r2SCAN + spin-orbit coupling gives tetragonal MgHf₂Co₃ (P4/mmm) a Hf orbital magnetic moment (spin quantization axis along c) of -0.016 μ_B.

r2SCAN + spin-orbit coupling gives Hf2Fe5GaB2 (Pbam) a Ga orbital magnetic moment (spin quantization axis along c) of -0.004 μ_B, an orbital moment per Hf atom (M ∥ a) of -0.010 μ_B and an orbital moment per Ga atom (M ∥ a) of -0.003 μ_B.

r2SCAN + spin-orbit coupling predicts that cubic MgMnO₂ (Fd3̄m) has a Mn orbital magnetic moment (spin quantization axis along c) of 0.002 μ_B and an orbital moment per Mn atom (M ∥ a) of 0.002 μ_B.

r2SCAN + spin-orbit coupling predicts that monoclinic Mn₂AuSe₄ (C2/m) has a m_orb(Mn) for M ∥ [4 0 1̄] of 0.033 μ_B, a m_orb(Au) for M ∥ [4 0 1̄] of 0.016 μ_B and a Mn orbital magnetic moment (spin quantization axis along b) of 0.021 μ_B.